Computed values

Task: estimate the GW (G0W0@PBE) result for Ga2SeS (space group R3m).
Answer: calculated minimum direct energy gap 2.121 eV

Q: What does GGA-PBE give for NaBiO3 (space group R3c)?
A: The calculated minimum direct energy gap is 0.450 eV.

Q: What does GGA-PBEsol give for GeHf3O8 (space group P312)?
A: The calculated minimum direct energy gap is 4.628 eV.

Task: estimate the GGA-PBEsol result for LuAlO3 (space group P63/mmc) (-0.5% biaxial strain in the (10-10) plane).
Answer: calculated minimum direct energy gap 3.787 eV

Q: What does r2SCAN0 give for HfSnTi2O8 (space group P2)?
A: The calculated minimum direct energy gap is 5.885 eV.

Q: What does PBE0 give for Al2NP (space group P3m1)?
A: The calculated minimum direct energy gap is 0.829 eV.

Q: What does HSE06@PBE give for InBPSb (space group R3m) (at 3 GPa)?
A: The calculated minimum direct energy gap is 1.446 eV.

Task: estimate the GGA-PBE result for ScInN2 (space group P-3m1) (+1.2% uniaxial strain along [0001]).
Answer: calculated minimum direct energy gap 1.058 eV